hybrid DFT (HSE06) run on K3Ba6Bi2SbO3 in C2/m, monoclinic finished: mean distance from Bi to its 12 nearest neighbours = 3.809 Å, mean distance from Sb to its 12 nearest neighbours = 3.799 Å